Simulation summary

Calculations on the gas-phase reaction Mn(CF3)(CO)5 → Mn(CO)5 + CF3 with ωB97M(2)//PBE0-D3(BJ) yield a BDE_298 of 251.1 kJ/mol.
With ωB97M(2)//PBE0-D3(BJ), we obtain for the gas-phase reaction Ge(NH2)(NMe2)3 → Ge(NH2)(NMe2)2 + NMe2 (remark: not checked against measurements) a BDE_298 of 316.0 kJ/mol.
With ωB97M(2)//PBE0-D3(BJ), we obtain for the gas-phase reaction BH2Ph → BH2 + Ph (remark: not checked against measurements) a BDE_298 of 510.8 kJ/mol.
Calculations on the gas-phase reaction TaPhF4 → TaF4 + Ph with ωB97M-V//PBE0-D3(BJ) (remark: not checked against measurements) yield a BDE_298 of 333.6 kJ/mol, a G(products) − G(reactants) at 298 K and 1 bar of 278 kJ/mol, a G(products) − G(reactants) at 500 K and 1 bar of 238 kJ/mol and a G(products) − G(reactants) at 700 K and 1 bar of 199 kJ/mol.
With ωB97M(2)//PBE0-D3(BJ), we obtain for the gas-phase reaction LaCl3(NMe3) → LaCl3 + NMe3 (remark: not checked against measurements) a BDE_298 of 145.4 kJ/mol.
Calculations on the gas-phase reaction Lu(NH2)3 → Lu(NH2)2 + NH2 with ωB97M-V//PBE0-D3(BJ) (remark: not checked against measurements) yield a BDE_298 of 408.9 kJ/mol, a G(products) − G(reactants) at 298 K and 1 bar of 359 kJ/mol, a G(products) − G(reactants) at 500 K and 1 bar of 325 kJ/mol and a G(products) − G(reactants) at 700 K and 1 bar of 291 kJ/mol.
With ωB97M-V//PBE0-D3(BJ), we obtain for the gas-phase reaction VCl3I → VCl3 + I (remark: unsure, as CCSD(T) disagrees) a BDE_298 of 124.3 kJ/mol, a G(products) − G(reactants) at 298 K and 1 bar of 85 kJ/mol, a G(products) − G(reactants) at 500 K and 1 bar of 58 kJ/mol and a G(products) − G(reactants) at 700 K and 1 bar of 31 kJ/mol.
Calculations on the gas-phase reaction LaCp2(vinyl) → LaCp2 + vinyl with ωB97M-V//PBE0-D3(BJ) (remark: not checked against measurements) yield a BDE_298 of 339.4 kJ/mol, a G(products) − G(reactants) at 298 K and 1 bar of 293 kJ/mol, a G(products) − G(reactants) at 500 K and 1 bar of 260 kJ/mol and a G(products) − G(reactants) at 700 K and 1 bar of 227 kJ/mol.
With ωB97M(2)//PBE0-D3(BJ), we obtain for the gas-phase reaction FeCp(SiH3)(CO)2 → FeCp(SiH3)(CO) + CO (remark: this method missed its lab check; far from the other functionals; a ground state's spin is unsure) a BDE_298 of 352.9 kJ/mol.
With CCSD(T)//PBE0-D3(BJ), we obtain for the gas-phase reaction PH2(CF3) → PH2 + CF3 a BDE_298 of 299.6 kJ/mol.
Calculations on the gas-phase reaction HfEt → Hf + Et with CCSD(T)//PBE0-D3(BJ) (remark: not checked against measurements; spin-orbit coupling is treated only roughly) yield a BDE_298 of 227.7 kJ/mol.
Calculations on the gas-phase reaction Co(MeCp)(C4H6) → Co(MeCp) + butadiene (C4H6: butadiene) with r2SCAN-D4//PBE0-D3(BJ) (remark: not checked against measurements) yield a BDE_298 of 316.1 kJ/mol.
Calculations on the gas-phase reaction CF2Cl2 → CF2Cl + Cl with r2SCAN-D4//PBE0-D3(BJ) yield a BDE_298 of 324.8 kJ/mol.
Calculations on the gas-phase reaction WI2 → WI + I with r2SCAN-D4//PBE0-D3(BJ) yield a BDE_298 of 303.6 kJ/mol.
Calculations on the gas-phase reaction SiMe3(NEtMe) → SiMe2(NEtMe) + Me with PBE0-D3(BJ) yield a BDE_298 of 363.9 kJ/mol and a ΔrS(298 K, 1 bar) of 166 J/(mol K).
With PBE0-D3(BJ), we obtain for the gas-phase reaction Y(dmae)3 → Y(dmae)2 + dmae (dmae: 2-dimethylaminoethoxo) (remark: not checked against measurements; the functionals disagree widely) a BDE_298 of 500.8 kJ/mol and a ΔrS(298 K, 1 bar) of 219 J/(mol K).
Calculations on the gas-phase reaction MoI5 → MoI4 + I with PBE0-D3(BJ) yield a BDE_298 of 67.6 kJ/mol and a ΔrS(298 K, 1 bar) of 128 J/(mol K).
Calculations on the gas-phase reaction Cu(dmp) → Cu + dmp (dmp: 3-dimethylaminopropyl) with r2SCAN-D4//PBE0-D3(BJ) (remark: not checked against measurements) yield a BDE_298 of 248.9 kJ/mol.
Calculations on the gas-phase reaction Hf(NMe2)(OH)3 → Hf(OH)3 + NMe2 with ωB97M(2)//PBE0-D3(BJ) (remark: not checked against measurements) yield a BDE_298 of 379.8 kJ/mol.
With CCSD(T)//PBE0-D3(BJ), we obtain for the gas-phase reaction CH2Cl2 → CHCl2 + H a BDE_298 of 401.6 kJ/mol.
With ωB97M(2)//PBE0-D3(BJ), we obtain for the gas-phase reaction InH2Ph → InH2 + Ph (remark: not checked against measurements) a BDE_298 of 320.9 kJ/mol.
Calculations on the gas-phase reaction SnCl3Br → SnCl3 + Br with r2SCAN-D4//PBE0-D3(BJ) yield a BDE_298 of 288.1 kJ/mol.
With PBE0-D3(BJ), we obtain for the gas-phase reaction Al(OMe)3 → Al(OMe)2 + OMe (remark: not checked against measurements) a BDE_298 of 444.9 kJ/mol and a ΔrS(298 K, 1 bar) of 179 J/(mol K).
Calculations on the gas-phase reaction Al(acac)3 → Al(acac)2 + acac (acac: acetylacetonato) with ωB97M(2)//PBE0-D3(BJ) (remark: not checked against measurements; the program warned about an electronic state) yield a BDE_298 of 466.7 kJ/mol.